We ran DFT (r2SCAN) on SrCaLaBiO6 in #7 and found that its static dielectric constant κ is 19.2.
We ran r²SCAN+U and HSE06 on U(PO4)Cl in #63 and found that its static dielectric constant κ is 13.4.
We ran r²SCAN and HSE06 on BaCe2ZnS5 in I4/mcm and found that its static dielectric constant κ is 20.8.
When Ti2O(PO4)2·2H2O in P-1 is calculated with DFT (r2SCAN), the static dielectric constant κ is 11.6.